Computed values

r2SCAN+rVV10 run on ScTi2N2 (space group P-3m1, No. 164), (01-13) slab finished: surface energy γ = 2.0 J/m2
r2SCAN run on MgIn2GeN4 (space group Pmn2_1, No. 31) finished: shear elastic modulus = 71 GPa, E-modulus = 184 GPa
HSE06 run on Y2ScN3 (space group P-3m1, No. 164) finished: calculated minimum vertical gap between the valence and conduction bands = 1.63 eV, mass per unit volume = 5.45 g/cc, formation energy with respect to competing phases = 52 meV per atom
HSE06 with spin-orbit coupling run on BaPb3Te4 (space group R-3m, No. 166) finished: calculated bandgap = 0.7 eV